Calculated properties

[HSE06 hybrid DFT] Ga2PN (Pmc21): computed bandgap energy = 1.04 eV
[HSE06 hybrid DFT] NiAg8 intermetallic (I4/mmm): computed bandgap energy = 0.00 eV